| Compound | System | Functional | Remark | Site-averaged O 1s CLS in 1 In + 1 Ga + 2 Zn coordination (5 sites, site BE minus mean O BE in the defect-free film) [eV] |
|---|---|---|---|---|
| a-InGaZnO4 model prepared by cooling at 270 K/ps | O atom (of those within 4 Å) whose 1s level changes most at an O vacancy (charge +2) | r²SCAN ΔSCF | not checked against measurements; a learned potential made the glass; without the cell's charged background, about 0.2 eV higher per unit of positive charge; some sites aren't minima in HSE06; some sites include a lasting rearrangement of the glass | 0.63 |